DFT results

r2SCAN gives P replacing C neighboring Mg replacing Si (P<sub>C</sub>–Mg<sub>Si</sub>) in 4H-silicon carbide a transition level above valence band (+2/+1) of -0.23 eV, a transition level above valence band (+1/0) of 0.16 eV and a transition level above valence band (0/-1) of 0.58 eV.
r2SCAN gives Y on Hf's site next to Y on Hf's site in HfZrO4 (Pc) (an ordered alloy) (remark: the host may rearrange around Y_Hf–Y_Hf(+1); the host may rearrange around Y_Hf(+1)) a binding energy (positive if they attract) (Y_Hf(0) + Y_Hf(+1) → Y_Hf–Y_Hf(+1)) of 0.04 eV.
r2SCAN+rVV10 with HSE06 band edges gives a Sr vacancy (V<sub>Sr</sub>) in ordered SrSe<sub>0.25</sub>S<sub>0.75</sub> (C2/m) (site 4i at 0.37 0 0.13, in the growth that favours it most) a formation energy with Fermi level at valence band top (charge +4) of 2.01 eV, a formation energy with Fermi level at valence band top (charge +3) of 1.93 eV, a formation energy with Fermi level at valence band top (charge +2) of 1.76 eV, a formation energy with Fermi level at valence band top (charge +1) of 2.67 eV, a formation energy with Fermi level at valence band top (charge 0) of 3.32 eV and a formation energy with Fermi level at valence band top (charge -1) of 3.54 eV.
r2SCAN gives a neutral Y vacancy (V<sub>Y</sub>) in yttrium rhodium carbide (Y<sub>8</sub>Rh<sub>5</sub>C<sub>12</sub>) (C2/m) (site 4i at 0.45 0 0.71, Y-rich) a defect formation energy of 3.98 eV.
r2SCAN with HSE06 band edges gives F replacing O (F<sub>O</sub>) in Sr<sub>6</sub>CaHfB<sub>6</sub>O<sub>18</sub> (R-3) (site 18f at 0.01 0.26 0.19, in the growth that favours it most) (remark: further charges may be stable) a formation energy with Fermi level in mid gap of 0.64 eV.
r2SCAN predicts that the (100) facet of β-boron trioxide (terminated by O over B, from the bulk band edges) has an electron affinity of -0.01 eV.
r2SCAN+rVV10 gives the (100) facet of HgCu<sub>2</sub>SiTe<sub>2</sub>Se<sub>2</sub> (C2) (terminated by a half-occupied layer of Cu over Te) a calculated gap at face of 0.23 eV.
r2SCAN gives Dy$_{3}$AgGeS$_{7}$ (P6$_{3}$, no. 173) a nearest neighbours (Ge–S) of 2.19 Å, a nearest neighbours (Ag–S) of 2.42 Å and a nearest neighbours (Dy–S) of 2.77 Å.
r2SCAN with HSE06 band edges predicts that F on O's site in Y4Al2O9 (P21/c) (site 4e at 0.19 0.0 0.61, in the growth that favours it most) (remark: further charges may be stable) has a formation energy with Fermi level in mid gap of -1.25 eV.
PBE0 gives a zirconium–oxygen divacancy (V<sub>Zr</sub>–V<sub>O</sub>) in monoclinic zirconium dioxide (P2<sub>1</sub>/c) (remark: the host may rearrange around v_O–v_Zr(+1); the host may rearrange around v_Zr(-1); v_Zr can rearrange into a lower defect) a binding energy (positive if they attract) (v_O(+2) + v_Zr(-1) → v_O–v_Zr(+1)) of 1.85 eV.
r2SCAN+rVV10 with HSE06 band edges predicts that a Si interstitial (Si<sub>i</sub>) in ZB indium(III) phosphide (in the growth that favours it most) has a formation energy with Fermi level at valence band top (charge +2) of 1.49 eV, a formation energy with Fermi level at valence band top (charge 0) of 3.88 eV, a formation energy with Fermi level at valence band top (charge -1) of 5.62 eV and a formation energy with Fermi level at valence band top (charge -2) of 7.24 eV.
r2SCAN with HSE06 band edges predicts that Gd replacing Sr (Gd<sub>Sr</sub>) in strontium copper arsenide (SrCuAs) (P6<sub>3</sub>/mmc) has a unpaired electrons outside 4f shells (charge +1) of 0.00 and a unpaired electrons outside 4f shells (charge 0) of 1.